Computed values

## CoAu (space group P4/mmm, #123)
TPSS results
calculated E_g: 0.00 eV

## Au9HgSn2 (space group C2, #5)
r²SCAN results
density of states N(E) averaged over approximately E_F ± 0.4 eV: 0.275 states/eV per atom

## InGaAlAs3 (space group P63mc), (10-10) surface, 7.1 Å film
LDA results
electron affinity (EA): 4.07 eV

## Ti4Si3Ge (space group P2/m, #10), neutral titanium vacancy defect (site 1 of 2), 32-atom cell, from the pure elements
AM05 results
remark: doubtful: it includes the strain energy of another functional's geometry
defect formation enthalpy ΔH_f: 2.00 eV